crystal; space group; functional; result; experiment
Li3B4C4; P-6m2; r²SCAN+rVV10; mean atomic volume 8 Å³/atom; -
BaTiO3; I-43m; r²SCAN, of the electrons alone, at long wavelengths; "refractive index 2.322; birefringence δ 0.000"; BaTiO3 (P4mm): refractive index 2.39 (single crystal, wavelength not explicitly stated), size of the birefringence 0.064 (single crystal, at 600 nm)
Li5AlS4; P21/m; a calculation of effective masses (r²SCAN on HSE06's structure, without spin-orbit coupling); "lowest hole effective mass in any crystal direction 0.42 m_0; hole effective mass in the heaviest direction 3.62 m_0; energy separation between the highest and second-highest valence bands at the VBM k-point 0.19 eV; smallest r2SCAN-calculated vertical energy difference between the electron band and the next band near the CB edge 0.46 eV; minimum splitting between the top two valence bands near the VBM 0.09 eV; splitting between the spin-up and spin-down conduction band minima 0.00 eV"; -
SrCdO2; I41/amd; DFT-HSE06; mean atomic volume 15 Å³/atom; -
Ba2ThMn2Sb4; C2/m; DFT-r2SCAN; electron effective mass m* 0.33 m_0; -
CaAlSiN3; Cc; DD-r²SCANH; DD-r2SCANH minimum direct gap minus fundamental gap 0.03 eV; -
Cs2SeBr2Cl4; I4/mmm; r²SCAN+rVV10; mean atomic volume 31 Å³/atom; -
Zr2PtZn; Fm-3m; DFT-r2SCAN; "density 9.88 g/cc; E_hull (compound itself excluded from the hull) 173 meV/atom; atomisation energy per atom 5.22 eV/atom; total DOS at the Fermi energy 0.93 per eV per atom"; -